Calculated properties

At the r2SCAN+rVV10 level, P21/c monoclinic ZrO₂ doped with Ce on 6.25% of cation sites, dopants filling adjacent cation planes in turn, planes normal to b of the polar phase (Zr₃₀Ce₂O₆₄ cell at its equilibrium lattice parameters) (remark: not checked against measurements) shows an energy relative to the polar o-phase (Pca2_1) of -21.4 meV per formula unit.
According to r2SCAN, a Zn atom (bonded to 4 O; 3.99 Å from the defect) at an O vacancy (charge +2; the missing O was bonded to 1 In and 3 Zn; nearest metals Zn at 2.0 Å, Zn at 2.3 Å, In at 2.6 Å, Zn at 2.7 Å and Zn at 3.3 Å) in non-crystalline In-Zn oxide of metal composition In:Zn = 1:3 (remark: not checked against measurements; a learned potential made the glass; without the cell's charged background, about 0.2 eV higher per unit of positive charge; with the core hole its sign may differ) has a Zn 1s XPS binding energy shift (initial-state approximation) referenced to the mean of all Zn sites in the defect-free film of 0.12 eV and an initial-state ΔBE(Zn 1s) vs. the same atom without the defect of -0.32 eV.
At the PBEsol with spin–orbit coupling + Boltzmann transport level, fcc Ir(100) with a single Ti adatom per supercell (A = 118 Å² per surface cell) (remark: the same calculation in r2SCAN missed its lab check) shows a fraction of drift momentum lost in surface scattering, 1 - p (0 if specular) of 0.455, a slope of film resistivity versus inverse thickness per surface, thick-film limit of 3.50 μΩ cm nm, a non-specular (diffuse) scattering cross section per defect of 22.0 Å² and a defect-induced increase in the resistivity-thickness product, scaled to a defect density of 1 nm⁻² of 1.69 μΩ cm nm.
At the r2SCAN+rVV10 level, a 3-layer stack of GaS in AbbA CaaC AccA stacking (stacking sequence read from the bottom up, capital letters denote anions) (remark: not checked against measurements) shows a VB maximum position w.r.t. the vacuum above the slab (at 0.10 of the Γ→K segment) of -6.045 eV, a fraction of the VBM state localized on layer 1 from the bottom of 26 %, a fraction of the VBM state localized on layer 2 from the bottom of 51 %, a fraction of the VBM state localized on layer 3 from the bottom of 23 %, a M-valley conduction band edge E_c relative to the vacuum level on the upper side of -3.869 eV and a fraction of the CBM probability density in layer 1 from the bottom of 16 %.
At the transition-state theory with Eckart tunneling on ωB97M-V//ωB97X-D3(BJ) level, the gas-phase oxidative addition of SiH₄ to MoCl₄ to form MoH(SiH₃)Cl₄ (remark: this method missed its lab check on rates; part of the path wasn't followed, so the barrier may be higher; needs a change of spin, so may be far slower; may be far slower at low pressure; a path in another spin may be far faster) shows a log10 of the per-collision reaction probability for the singlet pathway at 100 °C in the high-pressure limit of -24.1, a log10 of the per-collision reaction probability for the singlet pathway at 200 °C in the high-pressure limit of -19.9, a log10 of the per-collision reaction probability for the singlet pathway at 300 °C in the high-pressure limit of -17.1 and a log10 of the per-collision reaction probability for the singlet pathway at 400 °C in the high-pressure limit of -15.2.
At the PBEsol + Boltzmann transport with a constant mean free path level, Ni3Sn-type MoRh₃ (r2SCAN-relaxed structure) (remark: the same calculation in r2SCAN missed its lab check) shows a normal Hall coefficient at 295 K (low field along a, negative for n-type conduction) of 0.327 ×10⁻¹⁰ m³/C, an ordinary Hall resistivity per unit field ρ_H/B at 295 K for weak B along c (negative for electron-like conduction) of 2.13 ×10⁻¹⁰ m³/C and an ordinary R_H at 295 K (low-field limit, directional average, negative if electron-like) of 0.927 ×10⁻¹⁰ m³/C.
At the RPBE//rev-vdW-DF2 level, the elementary step Co(CH₃NC(CH₃)NCH₂)(ads) → Co(ads) + CH₃NC(CH₃)NCH₂(ads) on the mixed Co/Si-terminated CoSi(100) surface (remark: this method puts whole depositions too far uphill) shows a reaction energy E_rxn, non-interacting separate adsorbates of 0.13 eV.
At the ωB97M-V//ωB97X-D3(BJ) level, gaseous Sn(nBu)Cl2 (name: butyldichlorotin) shows a Sn 5p component of the MO hosting the attached electron after geometry relaxation of the anion of 34 %, a C 2p component of the MO hosting the attached electron after geometry relaxation of the anion of 22 %, a Sn 5s component of the MO hosting the attached electron after geometry relaxation of the anion of 21 %, a Cl 3p component of the MO hosting the attached electron after geometry relaxation of the anion of 14 % and a root-mean-square (RMS) radius of the orbital occupied by the extra electron in the geometry-optimized anion of 2.2 Å.
According to r2SCAN on r2SCAN+rVV10 geometries, intact adsorbed Si2H6 on bare TiN(100) (coverage 0.86 per nm²) has a work function with the adsorbate present of 3.01 eV.
According to BEEF-vdW on rev-vdW-DF2 geometries, an ordered monolayer of the alkyne C6H10 (R-C≡CH → RCC* + ½ H2, R = butyl) on clean Cu(100) (areal density 5.26 nm⁻², 2-molecule supercell) (remark: not checked against measurements) has a per-molecule reaction energy ΔE_r (from the uncoated surface and gaseous reactant, ΔE_r < 0 favorable) of -0.73 eV and a work function of the unfunctionalized surface of 4.74 eV.
At the RPBE level, Al-substituting Mg at the [001] symmetric tilt Σ5 (310) grain boundary in CsCl-type NiAl (areal solute density 1/0.78 nm⁻²) (remark: not checked against measurements) shows a change in Griffith work of interfacial separation per solute atom (Rice-Wang, negative if embrittling), solute kept at the site where cleavage finds it of 0.01 eV.
At the r2SCAN ΔSCF on r2SCAN+rVV10 geometries level, an N atom (bonded to 3 Si, and to Si of the surface) of intact adsorbed trisilylamine on bare Si(100), with buckled dimers (p(2×2)) (coverage 0.85 per nm²) (remark: not checked against measurements; at best metastable, as a reacted form is lower) shows a nitrogen 1s core-electron binding energy shift (ΔCEBE) from N bonded to 3 Si in gaseous SiH₃(NSi₂H₆) of 0.33 eV, a N 1s BE shift, initial-state part (reference: N bonded to 3 Si in gas-phase SiH₃(NSi₂H₆)) of 2.58 eV and a final-state contribution to the N 1s core-level shift relative to N bonded to 3 Si in gas-phase SiH₃(NSi₂H₆) of -2.25 eV.
According to HSE06 on r2SCAN+rVV10 geometries, Sc substituting for Al paired with an N vacancy at the 180° domain wall on (21-30) in wurtzite AlN (an IDB* broken by a kink at every 2.5 cells, which steps forward by shifting these kinks along, carrying one defect of charge +1 on every 82 Å² of wall, placed at (0.333, 0.667, 0) and (-0.333, 0.333, 0) in the cell of the non-polar parent) (remark: not checked against measurements; uncorrected for its images' field, which can attract the wall) has a defect–domain-wall binding energy (positive = attractive) of 0.318 eV and an absolute value of the defect energy difference between the two domains of 0.000 eV.
At the PBEsol level, polar Pca2₁ ZrO₂ containing La on 6.25% of cation sites together with compensating O-site vacancies on 1.56% of O sites (cell and ions relaxed to zero stress, single Zr₃₀La₂O₆₃ SQS cell) (remark: not checked against measurements) shows a mean high-frequency relative permittivity of 5.46.
According to transition-state theory on rev-vdW-DF2//r2SCAN+rVV10, the reaction Ru(tmm)(CO)3 → C7H5O3Ru* + H* (by C-H scission; Ru(tmm)(CO)3 = tricarbonyl(trimethylenemethane)ruthenium) at a full inhibitor layer of aniline (bound by aniline → C6H6N* + ½ H2; 2.0 per nm²), less one molecule per cell, on bare Co(0001) (1.47 nm² cell, gas at 10 Pa) (remark: not checked against measurements; from a constrained structure, not a true saddle; other bonds change too; the inhibitors move aside, over an unknown barrier; the top may be a constrained point on the way into the layer; with estimated vibrations) has a log10 of the rate constant from the adsorbed state in s⁻¹ at 250 °C of 4.2.
At the HSE06 level, Tm-doped, O-deficient tetragonal Hf₀.₅Zr₀.₅O₂ (P42/nmc) with Tm on 18.8% of cation sites and compensating vacancies on 4.69% of O sites (cell and ions relaxed to zero stress, single Hf₁₃Zr₁₃Tm₆O₆₁ SQS cell) (remark: not checked against measurements; the tetragonal cell is distorted, and is tetragonal only on average; nearer to cubic than to tetragonal; 4f levels left out) shows a computed E_gap (counting any defect levels) of 5.6 eV.